First-principles data

According to PBE0-D3(BJ), the gas-phase reaction Sb(vinyl)3 → Sb(vinyl)2 + vinyl has a R(Sb-C_LG) in the reactant, LG = leaving group of 2.140 Å, a cumulative Wiberg-Mayer bond order of the leaving ligand to the remaining fragment of 0.91, a relaxed force constant (1/compliance constant) of the scissile bond of 214 N/m, a q_Bader(LG), reactant (LG = leaving group) of -0.40 e and a non-ZPE-corrected dissociation energy to fragments in their unrelaxed geometries of 297 kJ/mol.
According to PBE0-D3(BJ), the gas-phase reaction SbMe2(tBu) → SbMe2 + tBu has a R(Sb-C_LG) in the reactant, LG = leaving group of 2.203 Å, a cumulative Wiberg-Mayer bond order of the leaving ligand to the remaining fragment of 0.86, a relaxed force constant (1/compliance constant) of the scissile bond of 176 N/m, a q_Bader(LG), reactant (LG = leaving group) of -0.31 e and a non-ZPE-corrected dissociation energy to fragments in their unrelaxed geometries of 246 kJ/mol.
According to PBE0-D3(BJ), the gas-phase reaction SbH2Ph → SbH2 + Ph has a R(Sb-C_LG) in the reactant, LG = leaving group of 2.146 Å, a cumulative Wiberg-Mayer bond order of the leaving ligand to the remaining fragment of 0.93, a relaxed force constant (1/compliance constant) of the scissile bond of 221 N/m, a q_Bader(LG), reactant (LG = leaving group) of -0.36 e and a non-ZPE-corrected dissociation energy to fragments in their unrelaxed geometries of 292 kJ/mol.